Simulation summary

Formula  Symmetry  System  Functional  Remark  Result
TlRbBr3  R-3  mercury-on-thallium substitution (site 1 of 2), substituted fraction x = 1/6  LDA  doubtful: it includes the strain energy of another functional's geometry  ΔE_sub 0.29 eV
ordered Ba0.5Sr0.5Te  R3m  (11-20) surface, 11.7 Å thick film  LDA  -  E_vac − E_CBM 2.62 eV
ZnCu2Au  I4/mmm  -  r²SCAN+SOC  -  near-Fermi-level density of states (DOS, window half-width ≈ 0.2 eV) 0.277 states/eV per atom; mean Fermi velocity ⟨v_F⟩ 11.70 10⁵ m/s
Zr10Ga6C  P-31m  -  HSE  -  formation energy per atom -0.69 eV atom⁻¹
ZnN6  C2  molybdenum-on-zinc substitution, x_Mo = 12.5%  r²SCAN-L  -  net spin magnetisation per cell 2 μB; largest atomic spin magnetic moment 1.597 μB
iron dititanate  P-1  sulfur-on-oxygen substitution (next to 2 Fe and 2 Ti), substituted fraction x = 1/20  AM05  -  theoretical maximum gap around the Fermi energy 0.482 eV; theoretical energy gap between occupied and unoccupied states 0.000 eV
Hg4ScY  P-1  -  PET-OMat-S (machine-learned potential)  -  volume per atom 23.6 Å³/atom
In4GaP3Sb2  F222  Se substituting for Sb, 1 in 6  GGA-PBEsol  -  ΔE_sub -0.54 eV